Calculated properties

Calculations on ZrTaGe2Si2 [C2/m, no. 12] with DFT-PBEsol (remark: without LO-TO splitting) yield a top zone-centre optical mode of 283 cm⁻¹. With revPBE0, we obtain for Pb4CdS5 [R-3m, no. 166] (remark: without LO-TO splitting) a top zone-centre optical mode of 245 cm⁻¹. Calculations on MnFe2Co3 [P4/mmm, no. 123] (biaxially strained by +1.2% in the (110) plane) with MACE-MPA-0 (machine-learned potential) (remark: without LO-TO splitting) yield a top zone-centre optical mode of 254 cm⁻¹. Calculations on Li3MoO3F3 [R3, no. 146] (at a pressure of 1.5 GPa) with DFT-r2SCAN (remark: without LO-TO splitting) yield a top zone-centre optical mode of 943 cm⁻¹. With DFT-PBEsol, we obtain for Ta2InC [R3m, no. 160] (remark: without LO-TO splitting) a top zone-centre optical mode of 672 cm⁻¹. Calculations on LuAl [Pm-3m, no. 221] with optB86b-vdW (remark: without LO-TO splitting) yield a top zone-centre optical mode of 234 cm⁻¹. Calculations on LaPdAu2 [R3m, no. 160] with DFT-PBEsol (remark: without LO-TO splitting) yield a top zone-centre optical mode of 169 cm⁻¹. With DFT-HSE06, we obtain for Li2Hg2TeSe [C2/m] (remark: without LO-TO splitting) a top zone-centre optical mode of 387 cm⁻¹. Calculations on ordered CdSe0.6Te0.4 [Imm2, no. 44] with DFT-HSE06 (remark: without LO-TO splitting) yield a top zone-centre optical mode of 188 cm⁻¹. With r2SCAN+D4, we obtain for SrZnO2 [R-3m] (-2% biaxial strain in the (10-10) plane) (remark: without LO-TO splitting) a top zone-centre optical mode of 795 cm⁻¹. With PET-MAD-S 1.6+D3(BJ) (machine-learned potential), we obtain for ordered In0.5Ga0.5Br3 [C2, no. 5] (remark: without LO-TO splitting) a top zone-centre optical mode of 223 cm⁻¹. With DFT-r2SCAN, we obtain for TlLaF4 [P4/mmm, no. 123] (remark: without LO-TO splitting) a top zone-centre optical mode of 371 cm⁻¹. Calculations on SrCoO6I [P312, no. 149] (same cell size and shape as SrRhO6I) with PBEsol+U (remark: without LO-TO splitting) yield a top zone-centre optical mode of 658 cm⁻¹. Calculations on ordered Sc2Zr0.5Ti0.5In3 [I4/mmm, no. 139] with DFT-PBEsol (remark: without LO-TO splitting) yield a top zone-centre optical mode of 249 cm⁻¹. With DFT-PBEsol, we obtain for AuInO2 [R-3m, no. 166] (remark: without LO-TO splitting) a top zone-centre optical mode of 624 cm⁻¹. With DFT-PBEsol, we obtain for CaMgZn2Al [I-4m2, no. 119] (biaxially strained by -0.75% in the (001) plane) (remark: without LO-TO splitting) a top zone-centre optical mode of 281 cm⁻¹.